wurtzite magnesium telluride (101̄0) surface (space group P6₃mc), 11.9 Å thick layer; DFT-r2SCAN; surface energy 0.4 J m-2
CoAg₂Sn₂ (112̄0) surface (space group P6̄m2), 6.6 Å thick layer; PET-OMat-S (machine-learned potential); surface energy 0.8 J m-2
In3PAsSb (space group Imm2), (100) surface, 8.7 Å film; MACE-MPA-0+D3(BJ) (machine-learned potential); surface energy 0.6 J m-2
rhombohedral silver antimony telluride (112̄0) surface, 6.4 Å thick layer; PET-OMAD-S (machine-learned potential); surface energy 0.5 J m-2